Relaxed structures from a DFT study of these cases:
- a Si vacancy with added 3 H near the interface of Si4O5N2 on Si(001)
- a Si vacancy near the interface of Si4O5N2 on Si(001)

They can include metastable forms and reference structures, such as a clean host or a free molecule. Learned potentials proposed many of the starting structures, and made any amorphous part.

A periodic cell (H9N22O54Si153, charge -1), relaxed in r2SCAN:
238
Lattice="11.5491 0 0 0 11.5491 0 -0.5436 -0.5228 28.8671" pbc="T T T"
O 10.9 7.296 0.153
O 0.386 11.345 0.288
O 3.296 11.32 0.314
Si 10.291 11.416 0.487
Si 2.191 3.553 0.633
Si 9.29 3.845 0.582
O 5.146 6.019 0.586
Si 4.564 7.528 0.646
Si 4.939 11.245 0.621
Si 5.199 3.284 0.818
Si 9.455 7.444 0.994
Si 2.263 7.584 1.004
Si 1.837 11.346 1.11
Si 9.551 1.784 1.806
O 5.543 8.067 1.833
Si 5.462 5.234 2.035
Si 1.777 5.519 2.003
Si 9.538 9.576 1.95
Si 5.478 1.454 2.124
Si 1.826 1.825 2.216
Si 9.354 5.52 2.232
Si 5.521 9.658 2.285
Si 1.807 9.418 2.369
Si 7.573 1.716 3.259
Si 11.345 1.854 3.403
Si 7.371 5.606 3.423
Si 11.389 5.554 3.416
Si 7.604 9.648 3.386
Si 3.631 5.554 3.492
Si 11.326 9.45 3.504
Si 3.685 1.72 3.618
Si 3.674 9.56 3.734
Si 7.483 3.645 4.732
Si 7.483 7.608 4.707
Si 7.571 -0.071 4.815
Si 11.367 3.699 4.85
Si 11.343 7.492 4.804
Si 11.352 11.442 4.776
Si 3.684 3.682 4.904
Si 3.683 7.505 4.866
Si 3.629 11.444 5.042
Si 9.396 7.525 6.132
Si 9.466 -0.111 6.189
Si 1.733 3.678 6.229
Si 5.626 3.668 6.208
Si 9.404 3.697 6.157
Si 1.722 7.527 6.181
Si 5.623 7.549 6.181
Si 1.656 11.43 6.248
Si 5.643 11.421 6.217
Si 9.408 5.623 7.54
Si 1.697 9.468 7.529
Si 5.603 9.474 7.547
Si 9.436 9.471 7.505
Si 1.711 1.777 7.606
Si 5.607 1.765 7.585
Si 9.444 1.792 7.564
Si 1.732 5.622 7.575
Si 5.635 5.62 7.551
Si 3.664 1.75 8.92
Si 7.52 1.765 8.928
Si 3.684 5.628 8.916
Si 7.521 5.623 8.948
Si 11.344 5.627 8.927
Si 3.636 9.487 8.868
Si 7.527 9.476 8.902
Si 11.348 9.476 8.901
Si 11.354 1.776 8.954
Si -0.184 -0.166 10.303
Si 3.643 -0.175 10.279
Si 7.514 -0.159 10.288
Si -0.185 3.69 10.294
Si 3.669 3.673 10.265
Si 7.512 3.677 10.28
Si -0.182 7.582 10.278
Si 3.647 7.59 10.258
Si 7.526 7.572 10.283
Si 5.565 -0.161 11.634
Si 9.431 3.643 11.621
Si 1.756 3.662 11.644
Si 5.584 3.687 11.634
Si 9.455 7.594 11.638
Si 5.573 7.653 11.611
Si 1.749 -0.188 11.688
Si 9.434 -0.166 11.654
Si 1.739 7.556 11.667
Si 9.504 5.601 12.861
Si 5.518 5.695 12.866
Si 5.558 1.744 13.004
Si 9.433 1.738 13.033
Si 1.724 5.586 12.982
Si 1.733 1.744 13.051
Si 1.768 9.456 13.101
Si 5.62 9.537 13.089
Si 9.447 9.502 13.059
Si 7.52 5.77 14.028
Si -0.214 5.488 14.317
Si 3.661 5.686 14.329
Si -0.203 1.656 14.424
Si 7.476 1.712 14.368
Si 3.669 1.797 14.423
Si -0.197 9.33 14.418
Si 3.725 9.49 14.497
Si 7.557 9.614 14.502
Si 7.336 3.847 15.267
Si 0.031 7.36 15.643
Si 7.594 7.536 15.579
Si 3.642 3.785 15.726
Si 3.71 -0.097 15.831
Si -0.279 3.556 15.797
Si 3.87 7.528 15.828
Si -0.187 11.255 15.794
Si 7.621 -0.021 16.049
Si 9.077 3.848 16.727
Si 9.572 7.09 16.718
Si 5.645 4.449 16.789
H 2.721 7.492 16.753
Si 5.852 6.803 16.914
H 1.677 1.615 17.025
Si 1.706 4.114 17.042
Si 1.713 0.117 17.066
H 1.597 5.581 17.25
Si 5.574 -0.031 17.301
N 9.288 5.422 17.369
Si 9.695 -0.045 17.469
H 0.904 7.826 17.538
O 8.313 2.756 17.773
O 1.019 8.527 18.227
O 5.349 10.116 18.192
O 6.054 3.956 18.342
N 5.658 1.347 18.437
N 9.732 7.621 18.403
O 10.264 1.115 18.531
O 2.045 3.511 18.532
O 6.286 6.984 18.495
O 9.464 10.242 18.466
Si 6.913 2.6 18.6
Si 9.667 5.994 18.907
Si 1.836 -0.024 19.433
O 11.087 5.401 19.429
Si 9.394 8.932 19.409
O 3.344 8.698 19.501
Si 4.397 9.939 19.521
N 3.565 -0.083 19.614
Si 1.714 8.511 19.664
Si 4.551 1.325 19.803
Si 7.138 7.061 19.869
Si 10.853 1.337 20.044
N 1.03 1.489 20.029
N 7.806 8.658 20.02
O 7.417 2.316 20.107
Si 1.932 3.013 20.058
N 8.467 5.903 20.108
N 1.228 10.099 20.257
O 1.32 7.119 20.519
N 3.49 2.514 20.618
Si 0.434 5.718 20.743
O 7.548 -0.313 20.804
O 10.38 9.054 20.755
O 5.39 9.679 20.778
O 10.531 0.033 20.94
O 10.142 2.54 20.881
O 1.343 4.33 20.921
H 6.143 6.837 20.921
Si 6.994 9.734 21.049
Si 7.061 1.179 21.23
Si -0.154 10.253 21.243
N 5.386 1.155 21.358
Si 9.017 5.648 21.706
N 10.76 5.888 21.998
H 2.944 0.478 22.114
Si 3.897 1.59 22.091
O 8.639 4.167 22.246
Si 9.262 2.679 22.257
O 8.012 1.652 22.451
O 8.105 6.697 22.548
O 7.281 9.27 22.596
O 0.385 10.435 22.775
Si 7.221 7.812 23.299
O 5.634 7.411 23.364
O 10.197 2.426 23.548
O 3.952 2.041 23.662
H 1.318 4.8 23.698
Si 10.966 6.174 23.689
O 10.808 7.759 24.053
Si 0.971 10.922 24.224
H 7.068 4.398 24.306
N 0.859 5.47 24.302
O 3.219 8.09 24.338
O 2.495 -0.061 24.383
O 9.66 5.55 24.448
Si 4.7 7.507 24.68
O 0.072 0.599 24.765
Si 3.572 1.037 24.922
N 7.832 7.75 24.905
Si 10.457 1.691 24.959
N 7.111 4.953 25.149
N 0.873 9.493 25.157
Si 8.387 6.089 25.298
Si 10.898 8.76 25.332
O 4.899 0.256 25.428
O 4.594 6.02 25.364
O 9.782 9.925 25.417
Si 2.193 8.508 25.549
O 9.166 0.929 25.578
N 5.374 8.611 25.816
O 10.895 2.836 25.998
Si 1.346 5.555 25.957
Si 7.055 8.826 26.022
N 7.261 10.548 26.017
O 3.026 1.951 26.141
Si 5.734 5.14 26.15
O 1.81 7.081 26.221
Si 8.886 11.021 26.226
O 2.477 4.475 26.384
Si 5.923 -0.089 26.653
O 10.861 7.92 26.709
O 2.963 9.383 26.657
N 5.099 3.669 26.782
N 8.864 6.149 26.929
Si 3.402 3.292 27.007
N 0.007 5.271 27.007
Si 4.456 9.094 27.171
O 6.479 1.291 27.298
Si -0.408 3.641 27.364
O 6.289 6.026 27.404
Si 10.449 6.517 27.416
O 7.452 8.375 27.539
O 9.22 11.022 27.819
Si 6.083 2.753 27.917
Si 7.621 6.788 27.934
N 5.101 10.528 27.884
O 0.734 2.83 28.161
O 4.374 7.876 28.213
O 7.457 3.432 28.438
O 9.928 3.651 28.401
H 1.2 7.314 28.517
N 3.193 2.992 28.723

A periodic cell (H9N22O54Si153, net moment 1 μB), relaxed in r2SCAN:
238
Lattice="11.5491 0 0 0 11.5491 0 -0.5436 -0.5228 28.8671" pbc="T T T"
O 10.904 7.298 0.155
O 0.392 11.35 0.289
O 3.301 11.325 0.315
Si 10.297 11.418 0.486
Si 2.192 3.557 0.637
Si 9.291 3.848 0.575
O 5.149 6.024 0.585
Si 4.569 7.533 0.646
Si 4.943 11.25 0.619
Si 5.198 3.286 0.817
Si 9.46 7.448 0.995
Si 2.268 7.589 1.003
Si 1.842 11.351 1.109
Si 9.556 1.788 1.802
O 5.548 8.071 1.834
Si 9.545 9.581 1.949
Si 5.467 5.237 2.031
Si 1.783 5.525 2.004
Si 5.483 1.458 2.124
Si 1.833 1.828 2.218
Si 9.363 5.521 2.228
Si 5.528 9.662 2.28
Si 1.814 9.423 2.368
Si 7.579 1.721 3.255
Si 11.35 1.859 3.4
Si 7.379 5.609 3.416
Si 11.397 5.56 3.413
Si 7.611 9.654 3.381
Si 3.639 5.56 3.491
Si 11.333 9.455 3.501
Si 3.693 1.725 3.618
Si 3.683 9.566 3.731
Si 7.492 3.65 4.725
Si 7.492 7.613 4.699
Si 7.578 -0.065 4.811
Si 11.375 3.705 4.845
Si 11.351 7.498 4.799
Si 11.359 11.448 4.772
Si 3.693 3.687 4.901
Si 3.692 7.511 4.862
Si 3.638 11.449 5.042
Si 9.413 3.704 6.149
Si 9.404 7.532 6.125
Si 1.663 -0.113 6.243
Si 9.475 -0.105 6.183
Si 1.741 3.684 6.224
Si 5.637 3.675 6.203
Si 1.73 7.533 6.175
Si 5.633 7.556 6.175
Si 5.654 11.428 6.215
Si 5.645 5.627 7.543
Si 9.418 5.63 7.53
Si 1.706 9.474 7.523
Si 5.614 9.479 7.541
Si 9.444 9.477 7.497
Si 1.72 1.784 7.6
Si 5.621 1.773 7.583
Si 9.455 1.799 7.555
Si 1.742 5.629 7.567
Si 3.675 1.758 8.91
Si 7.538 1.773 8.925
Si 11.363 1.784 8.946
Si 3.695 5.634 8.906
Si 7.533 5.63 8.939
Si 11.353 5.633 8.917
Si 3.646 9.495 8.86
Si 7.538 9.483 8.895
Si 11.356 9.485 8.892
Si 3.662 7.596 10.246
Si -0.176 -0.158 10.295
Si 3.656 -0.166 10.267
Si 7.525 -0.153 10.281
Si -0.176 3.699 10.286
Si 3.681 3.68 10.255
Si 7.524 3.689 10.274
Si -0.172 7.588 10.265
Si 7.537 7.578 10.275
Si 9.444 -0.154 11.65
Si 5.577 -0.147 11.624
Si 9.443 3.649 11.617
Si 1.767 3.663 11.631
Si 5.596 3.691 11.623
Si 1.749 7.563 11.648
Si 9.471 7.601 11.629
Si 5.587 7.66 11.6
Si 1.761 -0.169 11.671
Si 5.537 5.698 12.849
Si 9.51 5.614 12.859
Si 9.43 1.748 13.031
Si 1.74 1.754 13.047
Si 5.563 1.754 12.998
Si 1.762 5.592 12.962
Si 1.813 9.469 13.068
Si 5.643 9.548 13.069
Si 9.447 9.505 13.052
Si 7.526 5.771 14.032
Si -0.176 5.428 14.291
Si 3.688 5.685 14.317
Si -0.203 1.667 14.411
Si 7.474 1.72 14.37
Si 3.674 1.808 14.417
Si -0.154 9.43 14.377
Si 3.755 9.509 14.476
Si 7.564 9.63 14.505
Si 7.317 3.855 15.273
Si -0.22 7.395 15.485
Si 7.526 7.546 15.57
Si 3.629 3.791 15.726
Si -0.189 -0.255 15.814
Si 3.723 -0.088 15.818
Si 11.249 3.54 15.813
Si 3.835 7.544 15.796
Si 7.615 -0.012 16.056
H 2.611 7.534 16.628
Si 9.048 3.845 16.738
Si 5.624 4.448 16.799
Si 9.456 7.083 16.777
Si 5.796 6.801 16.938
H 1.707 1.633 17.031
Si 1.68 4.114 17.036
Si 1.732 0.133 17.053
H 1.534 5.593 17.194
Si 5.568 -0.031 17.308
N 9.267 5.416 17.394
Si 9.675 -0.047 17.48
O 8.295 2.748 17.777
H 0.831 7.427 17.882
O 1.046 8.305 18.215
O 5.339 10.113 18.191
O 6.043 3.955 18.346
N 5.643 1.346 18.439
N 9.723 7.614 18.423
O 10.244 1.111 18.535
O 2.015 3.558 18.541
O 6.279 6.981 18.5
O 9.457 10.226 18.462
Si 6.896 2.596 18.611
Si 9.662 5.982 18.938
Si 1.828 -0.031 19.414
O 11.101 5.419 19.433
Si 9.372 8.931 19.429
O 3.332 8.694 19.485
Si 4.388 9.934 19.522
N 3.552 -0.092 19.614
Si 1.714 8.472 19.679
Si 4.537 1.319 19.809
Si 7.122 7.05 19.886
Si 10.841 1.33 20.048
N 1.021 1.481 20.006
N 7.787 8.651 20.026
O 7.402 2.313 20.113
Si 1.919 3.011 20.058
N 8.457 5.894 20.123
N 1.192 10.071 20.186
N 3.477 2.511 20.608
O 1.326 7.102 20.564
O 7.53 -0.319 20.797
Si 0.426 5.703 20.776
O 10.367 9.042 20.762
O 5.374 9.669 20.78
O 10.53 0.02 20.935
O 10.132 2.532 20.884
O 1.324 4.31 20.938
H 6.12 6.819 20.928
Si 6.977 9.73 21.06
Si 7.047 1.173 21.237
Si -0.154 10.24 21.232
N 5.37 1.15 21.358
Si 9.002 5.641 21.729
N 10.745 5.876 22.009
H 2.921 0.489 22.11
Si 3.883 1.594 22.095
O 8.618 4.157 22.248
Si 9.251 2.673 22.264
O 8.005 1.638 22.453
O 8.091 6.703 22.546
O 7.272 9.271 22.601
O 0.433 10.421 22.741
Si 7.212 7.815 23.313
O 5.628 7.413 23.366
O 10.19 2.432 23.55
O 3.943 2.045 23.661
H 1.257 4.737 23.729
Si 10.959 6.171 23.703
O 10.804 7.756 24.056
Si 0.981 10.915 24.209
H 7.066 4.39 24.319
N 0.856 5.468 24.302
O 3.216 8.095 24.336
O 2.501 -0.064 24.38
O 9.644 5.548 24.444
O 0.066 0.59 24.721
Si 4.695 7.51 24.685
Si 3.572 1.038 24.926
N 7.829 7.752 24.912
Si 10.465 1.688 24.956
N 0.87 9.493 25.146
N 7.103 4.956 25.155
Si 8.38 6.089 25.308
Si 10.896 8.761 25.334
O 4.904 0.265 25.424
O 4.588 6.025 25.371
O 9.781 9.926 25.413
Si 2.191 8.51 25.547
O 9.177 0.931 25.583
N 5.371 8.617 25.816
O 10.928 2.828 25.988
Si 1.345 5.555 25.959
Si 7.052 8.831 26.028
N 7.263 10.552 26.017
O 3.023 1.951 26.142
Si 5.728 5.145 26.157
O 1.804 7.083 26.215
Si 8.889 11.022 26.228
O 2.473 4.473 26.384
Si 5.926 -0.082 26.652
O 10.862 7.921 26.71
O 2.958 9.385 26.656
N 5.095 3.672 26.784
N 8.864 6.152 26.934
Si 3.399 3.293 27.009
N 0.005 5.27 27.008
Si 4.452 9.101 27.17
O 6.485 1.297 27.297
Si -0.404 3.637 27.359
O 6.287 6.033 27.407
Si 10.45 6.518 27.419
O 7.45 8.38 27.544
O 9.225 11.02 27.819
Si 6.081 2.756 27.918
Si 7.62 6.793 27.939
N 5.1 10.536 27.88
O 0.73 2.832 28.172
O 4.374 7.886 28.215
O 7.447 3.442 28.449
O 9.915 3.638 28.375
H 1.203 7.318 28.517
N 3.192 2.993 28.725

A periodic cell (H9N22O54Si153, charge -1), relaxed in r2SCAN:
238
Lattice="11.5491 0 0 0 11.5491 0 -0.5436 -0.5228 28.8671" pbc="T T T"
O 10.901 7.306 0.169
O 3.297 11.327 0.318
O 0.386 11.351 0.29
Si 10.29 11.424 0.489
Si 2.19 3.558 0.631
Si 9.29 3.853 0.582
O 5.142 6.026 0.586
Si 4.564 7.537 0.646
Si 4.94 11.255 0.62
Si 5.198 3.289 0.819
Si 9.454 7.455 1.005
Si 2.263 7.591 1.006
Si 1.837 11.352 1.11
Si 9.552 1.792 1.808
O 5.547 8.074 1.831
Si 5.461 5.24 2.034
Si 1.778 5.525 2.002
Si 9.539 9.587 1.956
Si 5.48 1.46 2.126
Si 1.826 1.83 2.215
Si 9.356 5.526 2.235
Si 5.525 9.665 2.282
Si 1.808 9.425 2.37
Si 7.575 1.722 3.26
Si 11.346 1.859 3.403
Si 7.372 5.611 3.421
Si 11.393 5.56 3.416
Si 7.605 9.657 3.388
Si 3.632 5.56 3.491
Si 11.328 9.458 3.506
Si 3.685 1.726 3.616
Si 3.678 9.566 3.731
Si 7.486 3.651 4.731
Si 7.487 7.614 4.705
Si 7.573 -0.063 4.817
Si 11.371 3.705 4.848
Si 11.347 7.498 4.803
Si 11.355 11.449 4.777
Si 3.686 3.687 4.901
Si 3.686 7.511 4.863
Si 3.631 11.45 5.04
Si 9.401 7.53 6.13
Si 1.66 -0.114 6.247
Si 9.47 -0.105 6.189
Si 1.737 3.683 6.227
Si 5.628 3.674 6.204
Si 9.41 3.701 6.153
Si 1.726 7.533 6.179
Si 5.626 7.555 6.178
Si 5.645 11.429 6.215
Si 5.637 5.624 7.544
Si 9.415 5.626 7.534
Si 1.703 9.473 7.528
Si 5.605 9.481 7.542
Si 9.44 9.476 7.502
Si 1.718 1.782 7.604
Si 5.611 1.773 7.583
Si 9.451 1.798 7.564
Si 1.738 5.626 7.571
Si 3.67 1.757 8.919
Si 7.525 1.769 8.923
Si 3.689 5.633 8.913
Si 7.525 5.62 8.935
Si 11.35 5.631 8.922
Si 3.641 9.496 8.867
Si 7.53 9.48 8.894
Si 11.354 9.485 8.898
Si 11.364 1.782 8.953
Si -0.169 -0.16 10.304
Si 3.656 -0.166 10.278
Si 7.521 -0.155 10.28
Si -0.173 3.696 10.293
Si 3.678 3.68 10.264
Si 7.514 3.679 10.275
Si -0.177 7.588 10.269
Si 3.651 7.596 10.253
Si 7.519 7.568 10.264
Si 5.581 -0.163 11.631
Si 9.442 -0.157 11.642
Si 9.437 3.626 11.61
Si 1.769 3.67 11.646
Si 5.59 3.68 11.636
Si 5.577 7.647 11.603
Si 9.448 7.593 11.608
Si 1.767 -0.17 11.691
Si 1.741 7.575 11.662
Si 9.479 5.599 12.825
Si 5.508 5.69 12.864
Si 5.573 1.736 13.006
Si 9.451 1.731 13.043
Si 1.743 5.606 12.975
Si 9.427 9.497 13.023
Si 1.755 1.763 13.06
Si 1.801 9.472 13.101
Si 5.622 9.527 13.075
Si 7.514 5.763 14.02
Si -0.23 5.46 14.257
Si 3.664 5.712 14.348
Si -0.18 1.679 14.434
Si 7.489 1.711 14.375
Si 3.694 1.803 14.432
Si -0.202 9.469 14.362
Si 3.751 9.527 14.516
Si 7.557 9.626 14.489
Si 7.342 3.853 15.274
Si -0.172 7.418 15.477
Si 7.594 7.541 15.553
Si 3.66 3.8 15.719
Si -0.107 -0.248 15.844
Si -0.297 3.596 15.785
Si 3.903 7.555 15.838
Si 3.66 -0.077 15.87
Si 7.62 -0.026 16.054
H 1.086 7.238 16.22
Si 9.071 3.86 16.748
Si 5.653 4.452 16.799
Si 9.511 7.09 16.783
H 2.813 7.43 16.826
Si 5.876 6.803 16.914
H 1.787 1.851 17.021
Si 1.744 3.337 17.009
Si 1.778 10.784 17.068
Si 5.555 -0.047 17.303
N 9.311 5.425 17.414
Si 9.709 -0.042 17.457
H 1.268 8.645 17.708
O 8.302 2.762 17.772
O 5.355 10.103 18.208
O 6.053 3.956 18.348
N 5.657 1.343 18.431
N 9.729 7.636 18.425
O 1.109 7.95 18.397
O 10.224 1.136 18.517
O 6.33 6.983 18.486
O 9.488 10.244 18.461
Si 6.904 2.594 18.604
O 1.969 3.777 18.584
Si 9.711 6.008 18.954
Si 1.832 -0.069 19.317
Si 9.392 8.953 19.43
O 11.132 5.452 19.484
Si 4.398 9.937 19.541
N 3.559 -0.09 19.602
O 3.38 8.67 19.59
Si 4.538 1.318 19.789
Si 1.763 8.42 19.789
N 1.044 1.507 19.904
Si 7.156 7.067 19.877
Si 10.87 1.349 20.008
Si 1.921 3.047 20.045
N 7.804 8.672 20.027
O 7.413 2.32 20.109
N 8.489 5.917 20.132
N 1.228 10.051 20.228
N 3.485 2.528 20.582
O 7.555 -0.305 20.814
Si 0.456 5.709 20.828
O 1.369 7.101 20.755
O 10.366 9.068 20.778
O 5.398 9.706 20.802
O 10.58 0.043 20.91
O 10.154 2.536 20.873
H 6.148 6.838 20.915
O 1.327 4.295 21.003
Si 6.998 9.745 21.065
Si 7.052 1.185 21.233
Si -0.13 10.252 21.23
N 5.373 1.162 21.348
Si 9.017 5.642 21.734
N 10.747 5.871 22.044
H 2.907 0.515 22.095
Si 3.88 1.61 22.069
Si 9.268 2.672 22.247
O 8.632 4.155 22.247
O 8.012 1.651 22.45
O 8.094 6.684 22.573
O 7.294 9.27 22.607
O 0.402 10.447 22.766
Si 7.22 7.815 23.313
O 5.632 7.422 23.371
O 10.201 2.422 23.541
O 3.947 2.052 23.645
H 1.311 4.799 23.721
Si 10.958 6.169 23.722
O 10.797 7.755 24.082
Si 0.975 10.929 24.218
H 7.075 4.394 24.332
N 0.858 5.473 24.324
O 3.216 8.099 24.344
O 2.499 -0.054 24.38
O 9.653 5.543 24.48
Si 4.697 7.518 24.686
O 0.074 0.602 24.767
Si 3.573 1.052 24.91
N 7.828 7.756 24.921
Si 10.462 1.698 24.957
N 7.107 4.96 25.168
N 0.87 9.501 25.156
Si 8.382 6.096 25.319
Si 10.897 8.769 25.347
O 4.901 0.277 25.424
O 4.592 6.033 25.375
O 9.78 9.933 25.426
O 9.171 0.94 25.583
Si 2.19 8.518 25.553
N 5.371 8.624 25.82
O 10.902 2.847 25.992
Si 1.347 5.568 25.974
Si 7.052 8.838 26.03
N 7.26 10.56 26.019
O 3.026 1.968 26.129
Si 5.73 5.153 26.163
O 1.81 7.095 26.234
Si 8.886 11.032 26.23
O 2.478 4.49 26.405
Si 5.922 -0.075 26.65
O 10.864 7.937 26.731
O 2.959 9.398 26.659
N 5.097 3.68 26.79
N 8.862 6.165 26.948
Si 3.401 3.299 27.01
N 0.004 5.283 27.02
Si 4.451 9.108 27.172
O 6.481 1.303 27.299
Si -0.409 3.649 27.361
O 6.286 6.041 27.417
Si 10.449 6.531 27.431
O 7.444 8.391 27.551
O 9.217 11.033 27.824
Si 6.082 2.762 27.92
Si 7.616 6.805 27.947
N 5.098 10.543 27.882
O 0.732 2.838 28.161
O 4.368 7.892 28.216
O 7.452 3.444 28.448
O 9.923 3.648 28.395
H 1.2 7.324 28.521
N 3.192 2.989 28.724

A periodic cell (H9N22O54Si153, net moment 1 μB), relaxed in r2SCAN:
238
Lattice="11.5491 0 0 0 11.5491 0 -0.5436 -0.5228 28.8671" pbc="T T T"
O 10.904 7.303 0.172
O 0.389 11.347 0.291
O 3.3 11.323 0.319
Si 10.294 11.421 0.489
Si 2.192 3.553 0.635
Si 9.291 3.851 0.584
O 5.145 6.022 0.587
Si 4.566 7.533 0.648
Si 4.943 11.251 0.622
Si 5.201 3.285 0.821
Si 9.457 7.451 1.007
Si 2.265 7.586 1.006
Si 1.84 11.348 1.111
Si 9.554 1.788 1.808
O 5.548 8.069 1.835
Si 5.464 5.236 2.033
Si 1.78 5.52 2.003
Si 9.541 9.584 1.954
Si 5.482 1.456 2.128
Si 1.828 1.825 2.217
Si 9.358 5.522 2.236
Si 5.527 9.661 2.282
Si 1.81 9.42 2.37
Si 7.578 1.717 3.259
Si 11.347 1.855 3.404
Si 7.374 5.607 3.421
Si 11.395 5.555 3.416
Si 7.608 9.652 3.386
Si 3.634 5.555 3.491
Si 11.33 9.453 3.504
Si 3.688 1.721 3.617
Si 3.679 9.561 3.731
Si 7.488 3.646 4.728
Si 7.488 7.61 4.702
Si 7.575 -0.068 4.815
Si 11.372 3.7 4.848
Si 11.348 7.493 4.8
Si 11.356 11.444 4.776
Si 3.688 3.683 4.901
Si 3.688 7.506 4.861
Si 3.633 11.444 5.039
Si 9.402 7.524 6.126
Si 9.47 -0.111 6.187
Si 1.739 3.678 6.225
Si 5.631 3.668 6.202
Si 9.41 3.697 6.151
Si 1.728 7.527 6.176
Si 5.628 7.549 6.175
Si 1.661 11.429 6.244
Si 5.647 11.421 6.213
Si 5.639 5.619 7.541
Si 9.414 5.622 7.532
Si 1.704 9.467 7.524
Si 5.607 9.473 7.539
Si 9.441 9.468 7.499
Si 1.719 1.776 7.6
Si 5.613 1.765 7.579
Si 9.451 1.792 7.56
Si 1.739 5.622 7.568
Si 3.672 1.75 8.912
Si 7.526 1.762 8.922
Si 11.363 1.775 8.947
Si 3.691 5.627 8.908
Si 7.526 5.617 8.936
Si 11.35 5.625 8.917
Si 3.643 9.487 8.862
Si 7.531 9.47 8.891
Si 11.354 9.476 8.892
Si 3.654 7.588 10.248
Si -0.171 -0.168 10.295
Si 3.659 -0.174 10.268
Si 7.523 -0.167 10.274
Si -0.175 3.69 10.285
Si 3.679 3.673 10.256
Si 7.511 3.675 10.271
Si -0.177 7.58 10.265
Si 7.521 7.564 10.269
Si 5.582 -0.169 11.622
Si 9.444 -0.168 11.638
Si 9.435 3.625 11.601
Si 1.768 3.662 11.634
Si 5.587 3.681 11.632
Si 5.575 7.639 11.607
Si 9.454 7.587 11.613
Si 1.767 -0.179 11.675
Si 1.743 7.559 11.653
Si 9.475 5.59 12.827
Si 5.502 5.684 12.873
Si 5.581 1.732 12.991
Si 9.437 1.727 13.026
Si 1.753 1.751 13.044
Si 1.742 5.591 12.969
Si 9.431 9.492 13.032
Si 1.808 9.462 13.08
Si 5.634 9.527 13.073
Si 7.511 5.759 14.022
Si -0.227 5.434 14.249
Si -0.19 1.675 14.403
Si 7.487 1.712 14.372
Si 3.697 1.8 14.404
Si 3.65 5.692 14.356
Si -0.183 9.432 14.354
Si 3.753 9.498 14.495
Si 7.561 9.621 14.498
Si 7.339 3.849 15.276
Si -0.183 7.384 15.478
Si 7.583 7.534 15.556
Si 3.668 3.774 15.728
Si -0.172 -0.255 15.81
Si 3.728 -0.087 15.829
Si 11.239 3.571 15.784
Si 3.901 7.542 15.84
Si 7.623 -0.021 16.053
H 1.066 7.224 16.241
Si 9.064 3.855 16.752
Si 5.656 4.446 16.809
Si 9.495 7.083 16.785
H 2.805 7.496 16.832
Si 5.872 6.798 16.927
H 1.764 1.795 17.011
Si 1.735 3.323 16.995
Si 1.762 11.225 17.067
Si 5.58 -0.035 17.316
N 9.304 5.419 17.415
Si 9.688 -0.037 17.474
H 1.17 8.737 17.672
O 8.31 2.751 17.779
O 5.355 10.116 18.209
N 5.659 1.352 18.437
O 6.064 3.959 18.358
N 9.722 7.634 18.423
O 1.07 8.062 18.36
O 10.252 1.131 18.52
O 6.325 6.984 18.495
O 9.48 10.243 18.467
Si 6.914 2.597 18.616
O 1.963 3.732 18.572
Si 9.702 6.005 18.955
Si 1.845 -0.031 19.414
Si 9.383 8.948 19.433
O 11.132 5.456 19.471
O 3.36 8.703 19.541
Si 4.407 9.949 19.545
N 3.567 -0.075 19.611
Si 4.55 1.337 19.805
Si 1.75 8.458 19.77
N 1.042 1.511 19.947
Si 7.151 7.062 19.89
Si 10.86 1.353 20.027
N 7.799 8.669 20.035
O 7.422 2.314 20.116
Si 1.928 3.058 20.06
N 8.487 5.914 20.134
N 1.22 10.082 20.23
N 3.489 2.538 20.591
O 1.359 7.123 20.693
O 7.547 -0.307 20.817
Si 0.449 5.724 20.818
O 10.374 9.066 20.769
O 5.392 9.699 20.805
O 10.561 0.046 20.921
O 10.152 2.546 20.878
H 6.139 6.831 20.922
O 1.337 4.319 20.988
Si 6.996 9.742 21.078
Si 7.059 1.185 21.246
Si -0.146 10.259 21.247
N 5.379 1.174 21.356
Si 9.019 5.649 21.742
N 10.753 5.883 22.038
H 2.915 0.525 22.097
Si 3.889 1.62 22.088
Si 9.271 2.681 22.262
O 8.634 4.162 22.251
O 8.02 1.652 22.458
O 8.095 6.701 22.561
O 7.29 9.275 22.615
O 0.408 10.447 22.766
Si 7.22 7.817 23.324
O 5.634 7.422 23.372
O 10.211 2.427 23.545
O 3.951 2.057 23.658
H 1.273 4.752 23.742
Si 10.964 6.174 23.726
O 10.807 7.759 24.081
Si 0.98 10.93 24.228
H 7.076 4.39 24.334
N 0.862 5.472 24.322
O 3.219 8.099 24.343
O 2.503 -0.051 24.374
O 9.649 5.547 24.465
Si 4.699 7.515 24.691
O 0.077 0.604 24.763
Si 3.576 1.049 24.923
N 7.833 7.754 24.924
Si 10.465 1.699 24.964
N 7.109 4.96 25.168
N 0.874 9.502 25.158
Si 8.384 6.093 25.322
O 4.905 0.273 25.426
O 4.593 6.029 25.375
Si 10.9 8.77 25.352
O 9.784 9.934 25.424
O 9.172 0.939 25.58
Si 2.195 8.517 25.554
N 5.374 8.621 25.823
O 10.905 2.848 25.995
Si 1.35 5.565 25.976
Si 7.055 8.835 26.037
N 7.264 10.557 26.021
O 3.025 1.963 26.137
Si 5.731 5.15 26.165
O 1.808 7.094 26.228
Si 8.888 11.031 26.231
O 2.479 4.486 26.403
Si 5.926 -0.078 26.655
O 10.865 7.935 26.732
O 2.963 9.396 26.659
N 5.098 3.677 26.791
N 8.867 6.16 26.949
Si 3.403 3.297 27.015
N 0.008 5.281 27.023
Si 4.454 9.105 27.175
O 6.486 1.301 27.3
Si -0.406 3.648 27.368
O 6.289 6.038 27.416
Si 10.453 6.528 27.434
O 7.45 8.387 27.555
O 9.222 11.033 27.823
Si 6.085 2.759 27.922
Si 7.62 6.8 27.95
N 5.102 10.54 27.885
O 0.734 2.834 28.165
O 4.37 7.889 28.219
O 7.453 3.442 28.45
O 9.925 3.648 28.399
H 1.203 7.318 28.52
N 3.194 2.988 28.729
